formula, system, functional, remark, NQCC C_Q for ¹⁷O [MHz]
amorphous InGaZnO4 (cooled at 3 K/ps), "O atom (bonded to 1 In, 1 Ga and 1 Zn; 2.60 Å from the defect) at an O vacancy holding two H (charge +2; as one H on metal and a hydroxyl; the missing O was bonded to 3 Ga; nearest metals Ga at 1.6 Å, Ga at 2.1 Å, Ga at 2.7 Å, Ga at 2.9 Å and In at 3.4 Å)", HSE06 on r2SCAN geometries, such values missed their lab check; a learned potential made the glass; includes a lasting rearrangement of the glass, 6.25